HfO₂/largely disordered BeW interface by r2SCAN (remark: a learned potential made the glass; this method failed its lab check) → effective work function 3.854 eV
film of ZrAl₃(001) (I4/mmm) on LaSeF(101̄0) (P6₃/mmc) by r2SCAN+rVV10 → minimum distance across the interface d_min 2.07 Å, interfacial dipole 0.78 eV